Computed values

crystal	symmetry	method	remark	mixing energy relative to Al2O3 and In2O3 in the P63/mmc structure [meV per atom]
AlIn3O6	Imm2, orthorhombic	DFT (r2SCAN)	doubtful: the cell and its end members may not have kept one structure	161.3